Simulation summary

A defect pair of an interstitial H atom and Al replacing Hf in monoclinic HfO<sub>2</sub> (charge -2, atom: Hf with 7 O at 2.07 to 2.32 Å and 1 H at 2.12 Å, 2.1 Å from the defect) was studied in r2SCAN meta-GGA, where its net Bader charge on Hf in the ground state equals 2.61 e and its shift in the QTAIM atomic charge of Hf from its value in the defect-free crystal equals -0.04 e.